Calculated properties

According to phonons at Γ and the response to a field (r2SCAN+rVV10), Pb1 S5 [P2_1/m, No. 11] (temperature: 300, bands: hse06, carriers: holes, doping: 19) has a static dielectric constant ε_s (AMSET input) of 17.3 and an effective polar-optical-phonon (POP) energy of 24 meV.
According to phonons at Γ and the response to a field (r2SCAN), Ag1 Au2 Ge2 P6 Si3 [I-42m, No. 121] (temperature: 900, bands: hse06, carriers: holes, doping: 19) has a static dielectric constant ε_s (AMSET input) of 22.2 and an effective polar-optical-phonon (POP) energy of 12 meV.